BaMg2Sb2 in P-3m1, No. 164 | r2SCAN+rVV10 | average Bader volume of Ba: 29.4 Å³ | average Bader volume of Mg: 8.0 Å³ | average Bader volume of Sb: 57.7 Å³